At the DD-PBE0 on HSE06 geometries level, a magnesium dopant on a germanium site in alpha-quartz germanium oxide (charge +1, spin 3/2, about C2 symmetry, nucleus: Ge with 4 O at 1.73 to 1.75 Å, 4.03 Å from the atom with the most spin, mean of 2 alike) (remark: a lower, rearranged state exists; the ground state is unsure; the isotropic part lacks core polarization) shows an isotropic ⁷³Ge hyperfine coupling a of 4.88 MHz and an axial ⁷³Ge hyperfine coupling b (A∥ = a + 2b) of -0.04 MHz.
According to PBEsol on HSE06 geometries, a sulfur substitutional adjacent to an oxygen interstitial defect in diamond-cubic germanium (space group Fd-3m, #227) (at the measured lattice, charge +1, spin 1/2, about C1 symmetry, nucleus: Ge with 3 Ge at 2.43 to 2.45 Å, with the most spin) (remark: the isotropic part lacks core polarization) has an isotropic ⁷³Ge hyperfine coupling a of -103 MHz and an axial ⁷³Ge hyperfine coupling b (A∥ = a + 2b) of -12.5 MHz.
At the r2SCAN on HSE06 geometries level, interstitial vanadium (V, which isn't a vacancy) in zinc-blende SiGe (space group F-43m) (an ordered alloy, charge +1, spin 2, about Td symmetry, nucleus: Ge with 4 Si at 2.40 to 2.46 Å and 1 V at 2.81 Å, 2.81 Å from the atom with the most spin, mean of 6 alike) (remark: the ground state is unsure; a mean over unlike nuclei or directions; the isotropic part lacks core polarization) shows an isotropic ⁷³Ge hyperfine coupling a of 0.84 MHz and an axial ⁷³Ge hyperfine coupling b (A∥ = a + 2b) of -1.06 MHz.
According to PBEsol on HSE06 geometries, a germanium dopant on an aluminum site adjacent to a hafnium dopant on an aluminum site in wurtzite aluminium nitride (charge -1, spin 1/2, about Cs symmetry, nucleus: Ge with 3 N at 1.99 to 2.00 Å and 1 Hf at 2.59 Å, part of the defect, 2.59 Å from the atom with the most spin) (remark: the isotropic part lacks core polarization) has an isotropic ⁷³Ge hyperfine coupling a of 51.7 MHz and an axial ⁷³Ge hyperfine coupling b (A∥ = a + 2b) of -5.63 MHz.